Calculated properties

compound & system & method & remark & result \\
\hline
isolated neutral Lu–Re atom pair & lowest electronic state found, spin-unrestricted & scalar-relativistic r2SCAN & - & 2M_S at R = 0.4 Å 2; 2M_S at R = 0.45 Å 2; 2M_S at R = 0.6 Å 0.00; 2M_S at R = 0.7 Å 0.00; 2M_S at R = 0.8 Å 0.00; 2M_S at R = 0.9 Å 0.00 \\
isolated neutral Re–Ir atom pair & lowest electronic state found, spin-unrestricted & scalar-relativistic ωB97M-V & unlike r2SCAN's & 2M_S at R = 0.6 Å 0.00; 2M_S at R = 0.7 Å 4; 2M_S at R = 0.8 Å 4 \\